Calculated properties

bare (111)-oriented copper surface, ordered monolayer of the carboxylic acid C5H10O2 (R-COOH → RCOO* + ½ H2, R = butyl), surface density 3.64 molecules per nm², 1 in each cell | BEEF-vdW on rev-vdW-DF2 geometries (remark: not checked against measurements) | reaction energy per molecule relative to the uncoated surface and gas-phase molecules (negative = favorable) -0.61 eV | substrate work function before coating 4.99 eV
bare anatase TiO2(101), ordered monolayer of the thiol C10H5F17S (R-SH → RS* + H*, R = 1H,1H,2H,2H-perfluorodecyl, H* on a surface anion), 2.58 molecules per nm², 1 per cell | optB88-vdW on rev-vdW-DF2 geometries (remark: not checked against measurements; protons moved, so the layer isn't quite the equation's product) | reaction energy per molecule relative to the uncoated surface and gas-phase molecules (negative = favorable) -2.07 eV
adsorbate-free TiN(100), ordered monolayer of the thiol C8H18S (R-SH → RS* + ½ H2, R = octyl), surface density 3.2 molecules per nm², 2 in each cell | optB88-vdW on rev-vdW-DF2 geometries (remark: not checked against measurements) | reaction energy per molecule relative to the uncoated surface and gas-phase molecules (negative = favorable) -2.04 eV
α-quartz SiO2(0001) with 9.7 geminal silanols per nm², ordered monolayer of the silanetriol C11H26O4Si (O-H* + R-Si(OH)3 → O-Si(OH)2R* + H2O, R = 11-hydroxyundecyl), 3.25 molecules per nm², 2 per cell | rev-vdW-DF2 (remark: not checked against measurements; the silanes aren't cross-linked; includes a rearrangement of the surface) | reaction energy per molecule relative to the uncoated surface and gas-phase molecules (negative = favorable) -1.26 eV | energy change per unit area on reaction of the gas with the uncoated surface (negative if energy is released) -4.1 eV/nm²
OH-covered (0001) face of α-Al2O3 bearing 15.3 bridging OH groups per square nanometre, ordered monolayer of the silanetriol C4H12O3Si (O-H* + R-Si(OH)3 → O-Si(OH)2R* + H2O, R = butyl), surface density 5.11 molecules per nm², 1 in each cell | r2SCAN+rVV10 on rev-vdW-DF2 geometries (remark: not checked against measurements; the silanes aren't cross-linked) | reaction energy per molecule relative to the uncoated surface and gas-phase molecules (negative = favorable) -0.31 eV
bare (110)-oriented tungsten surface, ordered monolayer of the carboxylic acid C9H18O2 (R-COOH → RCOO* + ½ H2, R = octyl), surface density 4.04 molecules per nm², 2 in each cell | rev-vdW-DF2 (remark: not checked against measurements; a carboxylate has bent over, and binds through its carbon too) | reaction energy per molecule relative to the uncoated surface and gas-phase molecules (negative = favorable) -2.72 eV | energy change per unit area on reaction of the gas with the uncoated surface (negative if energy is released) -11.0 eV/nm²
bare Co(0001), ordered monolayer of the phosphonic acid C2H7O3P (R-PO(OH)2 → RPO3H* + ½ H2, R = ethyl), 3.81 molecules per nm², 1 per cell | BEEF-vdW on rev-vdW-DF2 geometries (remark: not checked against measurements) | reaction energy per molecule relative to the uncoated surface and gas-phase molecules (negative = favorable) -1.20 eV | substrate work function before coating 5.13 eV
bare (110)-oriented tantalum surface, ordered monolayer of the phosphonic acid C18H39O3P (R-PO(OH)2 → RPO3H* + ½ H2, R = octadecyl), surface density 5.21 molecules per nm², 2 in each cell | rev-vdW-DF2 (remark: not checked against measurements) | reaction energy per molecule relative to the uncoated surface and gas-phase molecules (negative = favorable) -4.35 eV | energy change per unit area on reaction of the gas with the uncoated surface (negative if energy is released) -22.7 eV/nm² | substrate work function before coating 5.01 eV
bare monoclinic HfO2(001), ordered monolayer of the thiol C8H18S (R-SH → RS* + H*, R = octyl, H* on a surface anion), 2.53 molecules per nm², 2 per cell | BEEF-vdW on rev-vdW-DF2 geometries (remark: not checked against measurements; includes a rearrangement of the surface) | reaction energy per molecule relative to the uncoated surface and gas-phase molecules (negative = favorable) -1.58 eV
bare (111)-oriented silver surface, ordered monolayer of the phosphonic acid C18H39O3P (R-PO(OH)2 → RPO3H* + ½ H2, R = octadecyl), surface density 4.63 molecules per nm², 1 in each cell | rev-vdW-DF2 (remark: not checked against measurements) | reaction energy per molecule relative to the uncoated surface and gas-phase molecules (negative = favorable) -2.48 eV | energy change per unit area on reaction of the gas with the uncoated surface (negative if energy is released) -11.5 eV/nm² | substrate work function before coating 4.77 eV
bare wurtzite ZnO(10-10), ordered monolayer of the thiol C8H18S (R-SH → RS* + H*, R = octyl, H* on a surface anion), surface density 4.47 molecules per nm², 3 in each cell | r2SCAN+rVV10 on rev-vdW-DF2 geometries (remark: not checked against measurements) | reaction energy per molecule relative to the uncoated surface and gas-phase molecules (negative = favorable) -2.49 eV
adsorbate-free Cu2O(111), ordered monolayer of the sulfonic acid C4H10O3S (R-SO3H → RSO3* + H*, R = butyl, H* on a surface anion), surface density 3.23 molecules per nm², 1 in each cell | rev-vdW-DF2 (remark: not checked against measurements; a non-stoichiometric surface may be more stable; includes a rearrangement of the surface) | reaction energy per molecule relative to the uncoated surface and gas-phase molecules (negative = favorable) -2.33 eV | energy change per unit area on reaction of the gas with the uncoated surface (negative if energy is released) -7.5 eV/nm²
hydrogen-terminated silicon (111) surface with a single hydrogen atom on every outermost silicon atom, ordered monolayer of the alkene C14H25F3 (Si-H* + R-CH=CH2 → Si-CH2CH2R*, R = 12,12,12-trifluorododecyl), surface density 3.91 molecules per nm², 2 in each cell | r2SCAN+rVV10 on rev-vdW-DF2 geometries (remark: not checked against measurements) | reaction energy per molecule relative to the uncoated surface and gas-phase molecules (negative = favorable) -2.45 eV
bare Ru(0001), ordered monolayer of the carboxylic acid C13H10O2 (R-COOH → RCOO* + ½ H2, R = biphenyl-4-yl), 3.17 molecules per nm², 1 per cell | BEEF-vdW on rev-vdW-DF2 geometries (remark: not checked against measurements) | reaction energy per molecule relative to the uncoated surface and gas-phase molecules (negative = favorable) -1.48 eV | substrate work function before coating 5.23 eV
bare (111)-oriented gold surface, ordered monolayer of the thiol C4H10S (R-SH → RS* + ½ H2, R = butyl), surface density 4.58 molecules per nm², 1 in each cell | r2SCAN+rVV10 on rev-vdW-DF2 geometries (remark: not checked against measurements; without the metal adatoms that real thiolates bind; without the herringbone reconstruction) | reaction energy per molecule relative to the uncoated surface and gas-phase molecules (negative = favorable) -0.90 eV
bare Pt(111), ordered monolayer of the thiol C4H10S (R-SH → RS* + ½ H2, R = butyl), 5 molecules per nm², 1 per cell | optB88-vdW on rev-vdW-DF2 geometries (remark: not checked against measurements) | reaction energy per molecule relative to the uncoated surface and gas-phase molecules (negative = favorable) -1.78 eV